Calculated properties

HSE06 + SOC predicts that valence-band holes in valentinite (Sb2O3) has a Seebeck coefficient at 300 K (doping 1e+18 per cm³) of 498 μV/K, a Seebeck coefficient at 300 K (doping 1e+19 per cm³) of 303 μV/K, a Seebeck coefficient at 300 K (doping 1e+20 per cm³) of 131 μV/K and a Seebeck coefficient at 300 K (doping 1e+21 per cm³) of 52 μV/K. HSE06 + SOC gives valence-band holes in orthorhombic Nb2BaO6 in #20 (remark: The holes are so heavy that they may hop rather than move in bands, which the calculation assumes) a Seebeck coefficient at 300 K (doping 1e+18 per cm³) of 711 μV/K, a Seebeck coefficient at 300 K (doping 1e+19 per cm³) of 513 μV/K, a Seebeck coefficient at 300 K (doping 1e+20 per cm³) of 316 μV/K and a Seebeck coefficient at 300 K (doping 1e+21 per cm³) of 131 μV/K.